## Cu3Zn2Sb [P-3m1]
DFT (PBEsol) results
lowest optical phonon at the zone centre (negative if imaginary): 59.69 cm⁻¹

## tetragonal LaAu2Si2 [I4/mmm]
MS0 results
density of states within about 0.2 eV of the Fermi level: 0.258 states/eV per atom

## orthorhombic Ca3Cu2O5 [Immm]
DFT (r2SCAN) results
energy of formation: -2.23 eV per atom

## hexagonal Sc3Ir2In3 [P-62m]
DFT-LDA results
volume: 18.8 Å³ per atom

## tetragonal La5TiIn2N2 [I4/mmm]
WC results
volume: 24.2 Å³ per atom

## tetragonal BeAl2Te4 [I-4]
DD-RSH-CAM results
theoretical band gap: 2.63 eV

## hexagonal SrAuSb [P-6m2], +1.6% [11-20] uniaxial strain, lateral dimensions fixed
DFT (r2SCAN) results
remark: without LO-TO splitting
top optical phonon: 142 cm⁻¹

## cubic ZrTiMoLi [F-43m]
MS-PBEl results
density of states within about 0.2 eV of the Fermi level: 0.706 states/eV per atom
mean Fermi velocity: 3.860 10⁵ m/s

## monoclinic Th3S3H3IBr2 [Cm]
MS0 results
theoretical band gap: 3.36 eV

## Ga2S2Te [I41md]
PET-MAD-S 1.6 (machine-learned potential) results
volume: 25.9 Å³ per atom

## W3MoS2Se6 [P3m1]
HSE06+D3(BJ) results
theoretical band gap: 1.03 eV

## tetragonal La2PSe [P4/mmm]
DFT-LDA results
elastic Debye temperature: 310.6 K

## Mg2CdZnO4 [P-4m2]
vdW-DF3-opt2 results
remark: doubtful
hole mass (harmonic mean over directions): 0.711 m_e

## tetragonal HfZrMoRh [P4mm]
DFT-LDA results
remark: doubtful: it includes the strain energy of another functional's geometry
energy of formation: -0.47 eV per atom

## rhombohedral CaCdBr2 [R-3m]
MS-PBEl results
remark: doubtful: it relaxed to a cell whose proportions differ from the given one's by over 8%
mean electron mass: 0.44 electron masses

## MnGaGe [Fmmm]
hybrid DFT (HSE06) results
net moment: 1.26 μB per atom
measured: MnGaGe (Cu2Sb type, P4/nmm): saturation moment per atom 0.553 μB